Calculated properties

When H2NbO6Ta [R3, rhombohedral] is calculated with DFT (PBE), the calculated density is 6.706 g/cm3, the average nearest-neighbor distance ⟨dNN⟩ is 1.561 angstrom, the cell length a is 4.687 angstrom, the unit cell dimension c is 14.52 angstrom and the average distance from the H site to its 6 nearest neighbors is 2.183 angstrom. We ran PET-OMAD-S (machine-learned potential) on ordered Hf0.375Ti0.625N [Pmmm, orthorhombic] and found that its mean atomic volume is 10.2 Å^3/atom. When Cd2Se3Zn [P3m1, trigonal] is calculated with MACE-MPA-0 (machine-learned potential), the G_VRH is 15.18 GPa, the VRH-averaged elastic modulus E is 40.81 GPa, the elastic stiffness c11 is 67.44 GPa, the elastic stiffness c12 is 32.33 GPa, the elastic stiffness c13 is 28.42 GPa and the elastic stiffness c33 is 79.34 GPa. When LaO3Y [P3m1, trigonal] (+2% uniaxial strain along [11-20]) is calculated with DFT (PBEsol), the E_strain is 1.141 meV atom⁻¹ and the σ (uniaxial, tension positive) is 1.433 GPa. When ordered Si2.5Ge0.5N4 [Pm, monoclinic] (+2.4% uniaxial strain along [010]) is calculated with DFT (PBEsol), the electron effective mass is 0.49 mₑ. When CoFe4 [Fmmm, orthorhombic] is calculated with DFT (PBEsol), the largest Co–ligand distance in the first coordination shell is 2.419 angstrom. We ran DFT (PBEsol) on AlAs2Ga2P [P3m1, trigonal] and found that its cell length a is 3.955 angstrom, its unit cell dimension c is 9.685 angstrom, its calculated density is 4.395 g/cm3 and its average nearest-neighbor distance ⟨dNN⟩ is 2.406 angstrom. We ran DFT (PBE) on rock salt NV [Fm-3m, cubic] (remark: without LO-TO splitting) and found that its highest phonon wavenumber at q = 0 (without LO–TO splitting) is 359 cm-1. When B2 RuTi [Pm-3m, cubic] (+2.4% uniaxial strain along [110], other dimensions held) is calculated with DFT (PBE), the average nearest-neighbor distance ⟨dNN⟩ is 2.667 angstrom, the minimum first-shell distance around Ru is 2.667 angstrom and the largest Ru–ligand distance in the first coordination shell is 2.710 angstrom. We ran PBE0 on orthorhombic CrLuO3 (remark: not the ground state) and found that its calculated VBM–CBM gap is 4.88 eV. We ran DFT (PBEsol) on BrI2PbRb [P4/mmm, tetragonal] (at 2 GPa) and found that its mean atomic volume is 41.9 Å^3/atom. We ran DFT (PBEsol) on HfO6Sr2Ti [Pmm2, orthorhombic] (+0.75% uniaxial strain along [100]) and found that its electron effective mass is 1.37 mₑ.